Calculated properties

r2SCAN predicts that VWCr2 (F-43m) has a ħω_p of 5.45 eV, a vF,rms of 4.50 ×10⁵ m/s, a ρ·λ of 8.10 ×10⁻¹⁶ Ω m² and a spin polarization P of the electric current of 10 %. r2SCAN predicts that MgFe2NiC (P4/mmm) has a ħω_p of 2.78 eV, a vF,rms of 3.00 ×10⁵ m/s, a ρ·λ of 20.5 ×10⁻¹⁶ Ω m², a plasma frequency along the direction where it is lowest of 2.71 eV, a ħω_p (max) of 2.92 eV and a resistivity–mean free path product along the best axis of 18.3 ×10⁻¹⁶ Ω m². r2SCAN+rVV10 predicts that La6SiSe2S3 (C2/m) has a ħω_p of 3.15 eV, a vF,rms of 5.01 ×10⁵ m/s, a ρ·λ of 26.3 ×10⁻¹⁶ Ω m², a plasma frequency along the direction where it is lowest of 2.64 eV, a ħω_p (max) of 3.40 eV and a resistivity–mean free path product along the best axis of 23.2 ×10⁻¹⁶ Ω m². r2SCAN+rVV10 gives Fe2TaS3 (P21/m) a ħω_p of 1.19 eV, a vF,rms of 2.03 ×10⁵ m/s, a ρ·λ of 80.6 ×10⁻¹⁶ Ω m², a plasma frequency along the direction where it is lowest of 0.47 eV, a ħω_p (max) of 1.79 eV and a resistivity–mean free path product along the best axis of 41.0 ×10⁻¹⁶ Ω m². r2SCAN predicts that La6SnSb (P4/mmm) has a ħω_p of 4.15 eV, a vF,rms of 4.11 ×10⁵ m/s, a ρ·λ of 12.3 ×10⁻¹⁶ Ω m², a plasma frequency along the direction where it is lowest of 3.89 eV, a ħω_p (max) of 4.28 eV and a resistivity–mean free path product along the best axis of 11.6 ×10⁻¹⁶ Ω m². r2SCAN predicts that PdCu5Ga2 (Pbam) has a ħω_p of 6.59 eV, a vF,rms of 8.07 ×10⁵ m/s, a ρ·λ of 9.61 ×10⁻¹⁶ Ω m², a plasma frequency along the direction where it is lowest of 6.32 eV, a ħω_p (max) of 6.76 eV and a resistivity–mean free path product along the best axis of 9.34 ×10⁻¹⁶ Ω m². r2SCAN+rVV10 predicts that BiSn4Te3 (I4/mmm) has a ħω_p of 3.98 eV, a vF,rms of 6.46 ×10⁵ m/s, a ρ·λ of 22.2 ×10⁻¹⁶ Ω m², a plasma frequency along the direction where it is lowest of 3.26 eV, a ħω_p (max) of 4.30 eV and a resistivity–mean free path product along the best axis of 18.9 ×10⁻¹⁶ Ω m². r2SCAN predicts that MgMn3Rh3P4 (P-6m2) has a ħω_p of 2.04 eV, a vF,rms of 2.27 ×10⁵ m/s, a ρ·λ of 29.4 ×10⁻¹⁶ Ω m², a plasma frequency along the direction where it is lowest of 1.88 eV, a ħω_p (max) of 2.33 eV and a resistivity–mean free path product along the best axis of 23.7 ×10⁻¹⁶ Ω m². r2SCAN gives Ba2Ag3Ga4Al (P-4m2) a ħω_p of 4.40 eV, a vF,rms of 5.96 ×10⁵ m/s, a ρ·λ of 15.9 ×10⁻¹⁶ Ω m², a plasma frequency along the direction where it is lowest of 3.17 eV, a ħω_p (max) of 4.89 eV and a resistivity–mean free path product along the best axis of 12.4 ×10⁻¹⁶ Ω m². r2SCAN predicts that TiPd2Zn2In (P-3m1) has a ħω_p of 3.34 eV, a vF,rms of 3.13 ×10⁵ m/s, a ρ·λ of 15.3 ×10⁻¹⁶ Ω m², a plasma frequency along the direction where it is lowest of 2.91 eV, a ħω_p (max) of 3.53 eV and a resistivity–mean free path product along the best axis of 14.0 ×10⁻¹⁶ Ω m². r2SCAN predicts that Zr3NbSn2C2 (P3m1) has a ħω_p of 4.34 eV, a vF,rms of 5.12 ×10⁵ m/s, a ρ·λ of 15.9 ×10⁻¹⁶ Ω m², a plasma frequency along the direction where it is lowest of 3.08 eV, a ħω_p (max) of 4.84 eV and a resistivity–mean free path product along the best axis of 12.9 ×10⁻¹⁶ Ω m². r2SCAN predicts that NbNi9Ga2 (P4/mmm) has a ħω_p of 2.45 eV, a vF,rms of 2.27 ×10⁵ m/s, a ρ·λ of 24.5 ×10⁻¹⁶ Ω m², a plasma frequency along the direction where it is lowest of 2.16 eV, a ħω_p (max) of 2.58 eV and a resistivity–mean free path product along the best axis of 21.6 ×10⁻¹⁶ Ω m². r2SCAN gives Sc12Ni6Te (Im-3) a ħω_p of 1.82 eV, a vF,rms of 1.90 ×10⁵ m/s and a ρ·λ of 30.8 ×10⁻¹⁶ Ω m². r2SCAN predicts that ZrIr (Pm-3m) has a ħω_p of 7.49 eV, a vF,rms of 6.70 ×10⁵ m/s and a ρ·λ of 6.02 ×10⁻¹⁶ Ω m². r2SCAN predicts that Y6Ga2S3 (C2/m) has a ħω_p of 2.13 eV, a vF,rms of 2.80 ×10⁵ m/s, a ρ·λ of 32.9 ×10⁻¹⁶ Ω m², a plasma frequency along the direction where it is lowest of 2.01 eV, a ħω_p (max) of 2.34 eV and a resistivity–mean free path product along the best axis of 28.2 ×10⁻¹⁶ Ω m². r2SCAN predicts that ScHfNiRu (F-43m) has a ħω_p of 5.16 eV, a vF,rms of 4.99 ×10⁵ m/s, a ρ·λ of 9.62 ×10⁻¹⁶ Ω m² and a spin polarization P of the electric current of 9 %. r2SCAN predicts that Co4PdPt5 (P4/mmm) has a ħω_p of 6.48 eV, a vF,rms of 5.58 ×10⁵ m/s, a ρ·λ of 7.71 ×10⁻¹⁶ Ω m², a plasma frequency along the direction where it is lowest of 5.00 eV, a ħω_p (max) of 7.11 eV and a resistivity–mean free path product along the best axis of 6.12 ×10⁻¹⁶ Ω m². r2SCAN predicts that Ba2Pd6AgSb (C2/m) has a ħω_p of 2.55 eV, a vF,rms of 3.99 ×10⁵ m/s, a ρ·λ of 32.0 ×10⁻¹⁶ Ω m², a plasma frequency along the direction where it is lowest of 1.88 eV, a ħω_p (max) of 2.88 eV and a resistivity–mean free path product along the best axis of 26.7 ×10⁻¹⁶ Ω m². r2SCAN predicts that La3ZnGa (Cmcm) has a ħω_p of 2.94 eV, a vF,rms of 3.78 ×10⁵ m/s, a ρ·λ of 23.0 ×10⁻¹⁶ Ω m², a plasma frequency along the direction where it is lowest of 1.93 eV, a ħω_p (max) of 3.54 eV and a resistivity–mean free path product along the best axis of 16.5 ×10⁻¹⁶ Ω m². r2SCAN gives LuPd2Si (Pnma) a ħω_p of 2.66 eV, a vF,rms of 3.92 ×10⁵ m/s, a ρ·λ of 29.3 ×10⁻¹⁶ Ω m², a plasma frequency along the direction where it is lowest of 2.20 eV, a ħω_p (max) of 3.31 eV and a resistivity–mean free path product along the best axis of 19.3 ×10⁻¹⁶ Ω m². r2SCAN gives PdAu3In (Cmcm) a ħω_p of 6.50 eV, a vF,rms of 10.3 ×10⁵ m/s, a ρ·λ of 12.6 ×10⁻¹⁶ Ω m², a plasma frequency along the direction where it is lowest of 5.49 eV, a ħω_p (max) of 7.20 eV and a resistivity–mean free path product along the best axis of 10.5 ×10⁻¹⁶ Ω m². r2SCAN gives Hf5Cu3 (P4/mmm) a ħω_p of 3.29 eV, a vF,rms of 3.51 ×10⁵ m/s, a ρ·λ of 17.4 ×10⁻¹⁶ Ω m², a plasma frequency along the direction where it is lowest of 2.61 eV, a ħω_p (max) of 3.58 eV and a resistivity–mean free path product along the best axis of 14.2 ×10⁻¹⁶ Ω m². r2SCAN gives Ni2PdCu (P4/mmm) a ħω_p of 6.41 eV, a vF,rms of 4.99 ×10⁵ m/s, a ρ·λ of 7.17 ×10⁻¹⁶ Ω m², a plasma frequency along the direction where it is lowest of 6.35 eV, a ħω_p (max) of 6.44 eV and a resistivity–mean free path product along the best axis of 7.14 ×10⁻¹⁶ Ω m². r2SCAN+rVV10 predicts that Cu3WTe4 (P-43m) has a ħω_p of 1.74 eV, a vF,rms of 2.36 ×10⁵ m/s, a ρ·λ of 40.7 ×10⁻¹⁶ Ω m² and a spin polarization P of the electric current of 82 %.